DFT results

We ran DFT-r2SCAN on AgGePd14 [Amm2, no. 38] and found that its resistivity–mean free path product along the worst axis is 18.1 ×10⁻¹⁶ Ω m² and its degree of transport spin polarisation is 1 %.